First-principles data

## face-centered cubic Hf
r2SCAN results
mean Bader basin volume V_Bader of Hf: 22.3 Å³

## SrLuCuSe3 in Cmcm
r2SCAN results
distance between the nearest copper and selenium atoms: 2.44 angstrom
distance between the nearest lutetium and selenium atoms: 2.81 angstrom
distance between the nearest strontium and selenium atoms: 3.11 angstrom

## YLiRb2Cl6 in Fm-3m
r2SCAN+rVV10 results
electron effective mass mn* (density of states): 3.9 mₑ
300 K effective density of conduction-band states NC: 2e+20 per cm³
splitting between the lowest and second-lowest conduction bands: 0.00 eV
effective mass of a hole (m*h): 2.0 mₑ
mh* (DOS): 7.8 mₑ
effective density of states in the valence band at 300 K: 5.5e+20 per cm³

## Sn2AlGaCa3 in Imm2
r2SCAN results
remark: metallic, and in good metals electrons carry most of the heat
B/G: 1.47
longitudinal wave velocity: 4.70 km/s
shear sound velocity: 2.80 km/s
average elastic wave velocity vm: 3.10 km/s
Debye temp.: 305 K
amorphous limit of the lattice thermal conductivity: 0.63 W/m·K

## TaLiAs2O6 in C2
r2SCAN results
me* at 3° from a: 1.4 mₑ
electron effective mass along b: 3.1 mₑ
effective mass of electrons at an angle of 3° to the normal of the ab plane: 13 mₑ

## BaSrPd2 in Amm2
r2SCAN results
Ba 5d contribution to N(EF) in states per eV per Ba atom: 0.14
Sr 4d contribution to N(EF) in states per eV per Sr atom: 0.11
Pd 4d contribution to N(EF) in states per eV per Pd atom: 0.054

## InLa3Se2 in Immm
r2SCAN+rVV10 results
ρλ figure of merit along the worst transport axis: 53.5 ×10⁻¹⁶ Ω m²

## VYBa2O6 in Fm-3m
r2SCAN with spin–orbit coupling results
r2SCAN band gap with spin-orbit coupling: 1.79 eV

## Zn9Cu3Ti in C2/m
r2SCAN results
average volume per atom: 13.7 Å^3/atom

## CuGaS2O8 in C2/m
r2SCAN results
average Bader charge of Cu: 0.80 e
average Bader charge of Ga: 2.16 e
average Bader charge of S: 4.12 e
average Bader charge of O: -1.40 e

## ReAg2F7 in C2/c
r2SCAN results
magnetic moment: 0.00 μB per atom

## NbP4S10Cl5 in P-1
r2SCAN+rVV10 results
principal EFG component Vzz at the Nb site: -9.03 ×10²¹ V/m²
niobium electric field gradient (EFG) asymmetry parameter: 0.46
abs(CQ) for Nb: 69.9 MHz
Nb NQR frequency ν_NQR (highest line): 11.4 MHz